| formula | space group | system | functional | remark | result |
|---|---|---|---|---|---|
| La_Al at the 180° (11-20) domain wall in wurtzite AlN | - | the armchair inversion boundary, charge 0, one defect per 107 Å² of wall | LDA on r²SCAN+rVV10 geometries | not checked against measurements; a deeper place may be missing | binding energy of the defect to the domain wall, positive for attraction 0.043 eV |
| reaction Al(CH3CH(CH2)CH3)3* → Al(CH3CH(CH2)CH3)2* + CH3CH(CH2)CH3* on Al-terminated θ-CuAl2(001) precovered with 1.6 CH3CH(CH2)CH3 per nm² | - | 1.83 nm² cell | harmonic transition-state theory on optB88-vdW//rev-vdW-DF2 | the same calculation in rev-vdW-DF2 missed its lab check on clean surfaces' barriers; counts from the reactant's rearranged layer; the top may be too high, as its layer is in a higher form than the reactant's; no saddle, as the path falls straight to the products; may be too fast, as any rise to the separated fragments isn't counted | log₁₀ of the reaction probability per gas-surface collision at 300 °C, without blocking by the layer 0.0 |
| the reaction Hdmpd* → dmpd* + H* on Ru(0001) | - | Hdmpd: 2,4-dimethyl-1,3-pentadiene, dmpd: 2,4-dimethylpentadienyl | rev-vdW-DF2 | - | C-H bond length in the transition state (breaking bond) 1.54 angstrom; magnitude of the imaginary vibrational wavenumber at the saddle point, slab kept rigid 935 cm^-1; net Bader charge on the adsorbate in the activated complex -0.52 e; ZPE correction to Ea,fwd -0.14 eV |
| otherwise clean silicon(001)-2×1, strained by +1.5% in-plane | - | reaction PH2* → PH* + H* (decomposition of an adsorbed fragment; the group's H moves to a surface Si atom that is two bonds from its site, and its P atom bonds to a surface Si atom that is bonded to its site) at the two atoms of one dimer (Si-PH2 and Si-H), 2.44 nm² cell | HSE06-D3(BJ)//r²SCAN+rVV10 | r2SCAN+rVV10 missed its lab check on barriers; a bare dimer is flat rather than buckled in some state; a spin crossing wasn't calculated; on this stretched face a flat dimer may be lower | reaction barrier 1.01 eV; reverse barrier 1.21 eV |
| C | Fd-3m, #227 | C_i, charge -1, spin 1/2, about C2v symmetry, nucleus: C with 4 C at 1.50 to 1.55 Å, 3.53 Å from the atom with the most spin, mean of 4 alike | HSE06 | - | smallest-magnitude principal value of the ¹³C hyperfine tensor 10.7 MHz; A(¹³C) principal value (second largest in magnitude) 10.9 MHz; A(¹³C) principal value (largest in magnitude) 14.5 MHz; part of the ¹³C hyperfine constant a_iso due to core-electron spin polarization -0.76 MHz |
| amorphous AlF3 model | - | reaction Al* + 3 F* + 2 HCOOH(g) → Al vacancy + AlF(HCOO)2(g) + 2 HF(g) at a top Al atom (originally bonded to 5 F), 1.39 nm² cell | r²SCAN+rVV10 | this method missed its lab check on which materials etch; one site of one small amorphous model | energy of the overall reaction per atom removed 4.15 eV |
| amorphous InGaZnO_x (In/Ga/Zn molar ratio 1/1/2) | - | In atom (neighbours O at 2.09, 2.10, 2.12, 2.18 and 2.21 Å; nearest metal Zn at 3.20 Å; 3.52 Å from the defect) at an O vacancy (charge +2; the missing O was bonded to 1 In, 1 Ga and 2 Zn; nearest metals Zn at 2.4 Å, Zn at 2.4 Å, Ga at 2.6 Å, Zn at 3.3 Å and Ga at 3.4 Å) | r²SCAN | such values missed their lab check, which had only other elements; a learned potential made the glass; includes a lasting rearrangement of the glass | ¹¹⁵In NQCC (C_Q) 176 MHz; η (EFG) 0.44 |
| zinc-blende ZnS(110), with one H2S for each top Zn, a third of them split into SH and H | - | surface S atom (bonded to H and Zn, and to Hf of the adsorbate; accepting an H bond from S, donating an H bond to S; level with the adsorbate-free surface's top heavy atom) beside the adsorbed product of the step S-H* + Hf(NMe2)4 → S-Hf(NMe2)3* + HNMe2, coverage 0.82 per nm² | r²SCAN+rVV10 | the surface is metastable, as it has a lower form; the product may have lower forms | bonded S–H distance 1.36 angstrom; bonded S–Zn distance 2.31 angstrom; surface–adsorbate S–Hf bond length 2.72 angstrom; acceptor···H separation in the H bond accepted from S–H 2.68 angstrom; hydrogen-bond distance from the donated H to the S acceptor 2.33 angstrom |
| CoSi | P213 | Sb on Si's site | RPBE | not checked against measurements | ΔEf relative to the most stable Sb site (Co-rich limit set by E_f = 0 for a native defect) 0.00 eV; ΔEf relative to the most stable Sb site (Si-rich limit set by E_f = 0 for a native defect) 0.00 eV; formation energy relative to the most stable Sb site, at the midpoint of the chemical potential range 0.00 eV |
| hydroxylated α-Al2O3(0001) with 15.3 bridging OH/nm² | - | reaction O-H* + Mo(NtBu)2(NMe2)2 → O-Mo(NtBu)2(NMe2)* + HNMe2 (first ligand exchange), 1.37 nm² cell | ωB97M-V//r²SCAN+rVV10 | not checked against measurements; other bonds change too | energy of the separated products relative to the separated reactants -1.57 eV; energy change from separated reactants to products still adsorbed on the surface -0.69 eV |
| β-Si3N4(0001) (OH: 6.0 nm⁻², NH: 6.0 nm⁻²) | - | etch step (*N)2(*NH)Si(OH) + HF(g) → (*N)(*NH)SiF(OH) + *NH (HF breaking the Si-N back bond (to *N), with a neighbouring group of the surface as the proton's relay), 1.50 nm² cell | r²SCAN+rVV10 | one edge is a state of the slab's back; the surface is metastable, as it has a lower form | highest occupied level of the slab relative to the vacuum level before reaction -6.62 eV; position of the slab's lowest empty level prior to reaction, with the vacuum level set to zero -2.00 eV |
| rutile SnO2 | - | Ga_Sn, charge -1, no free-carrier scattering, averaged over directions | r²SCAN + T-matrix and Boltzmann transport | this method missed its lab check on dopants that give free carriers; the defect's scattering is probably a little low | defect concentration for a 10% reduction in lattice thermal conductivity at room temperature 1.3e+20 cm⁻³ |
| gaseous RuBr2(CO)3⁻ | - | doublet, anion of: dibromotricarbonylruthenium | ωB97X-D3(BJ) | - | vibrational zero-point energy 0.714 eV |
| gas-phase dissociative electron attachment e⁻ + Ru(MeCp)(NH2) → Ru(NH2)⁻ + MeCp | - | - | r²SCAN-D4//ωB97X-D3(BJ) | not checked against measurements; a ground state's spin is unsure | Eth (thermochemical, 0 K) 3.56 eV |
| reaction [HfF3(H2O)5]⁺ + F⁻ ⇌ [HfF4(H2O)2] + 3 H2O in aqueous solution | - | - | PBE0-D3(BJ)/SMD//B3LYP-D4 with 12 explicit outer waters | the same calculation in ωB97M-V/SMD missed its lab check; the method's mean absolute error on like measurements is 2.2 log units | lg K for complex formation at 25 °C 7.1 |
| fifth intermediate in the aqueous cleavage of the Si-N bond of Si(NH2)3-NHSi(CH3)3 (a cluster model of SiCN) by water (helped by H3PO4) | - | 3 further explicit waters, etchant at 1 mol/L, associative path; at this point: adduct | B3LYP-D4/C-PCM | - | internuclear distance of the scissile Si–N bond to the leaving group 1.776 angstrom |